DFT results

We ran r²SCAN+rVV10 on Pt(100) [Fm-3m] on a Ga4GeO8(20-1) [C2/m] substrate (remark: this method failed a lab check: work of separation) and found that its work of separation (WoS) is 0.64 J/m^2.
We ran r²SCAN+rVV10 on VH2(111) [Fm-3m] on a Sr2Sn(100) [Pnma] substrate and found that its shortest nearest-neighbor distance across the interface is 2.52 Å and its interface dipole (ID) is 2.12 eV.
When BaZr0.75Sn0.25O3/BaSnO3 on BaSnO3(001) is calculated with a dielectric-dependent hybrid+SOC (remark: this method failed a lab check: barrier for electrons), the Ec(BaSnO3) - Ec(BaZr0.75Sn0.25O3) is -2.702 eV.
We ran r²SCAN with HSE06 band edges on a-ZrO2 with a largely disordered Sr metal gate, interfacial oxygen 4.5 nm⁻² (remark: a learned potential made the glass; doubtful) and found that its hole injection barrier is 4.418 eV.
We ran r²SCAN+rVV10 on the Ag(001)/NiSi(111) (MnP structure) interface and found that its interfacial cleavage energy is 2.14 J/m^2, its work of adhesion Wad (at most 2γ_metal) is 2.14 J/m^2, its contact angle is 49 deg and its film–substrate separation is 1.74 Å.
When MoTe2 monolayer on a Pd(111) electrode is calculated with r²SCAN+rVV10, the Wad (unrelaxed) is 1.590 J/m^2, the vertical separation dz at the interface is 2.431 Å, the contact work function is 5.374 eV and the vacuum level shift on adding the 2D layer is -0.857 eV.
When P42/mnm NiF2(100) on Cmce LaOS(201) is calculated with r²SCAN+rVV10 with HSE06 band edges, the Ev(NiF2) - Ev(LaOS) is -3.28 eV and the Ec(NiF2) - Ec(LaOS) is 0.20 eV.
We ran r²SCAN on the 3C-SiC(110)/EuSi2 interface and found that its interfacial energy γ is 1.83 J/m^2.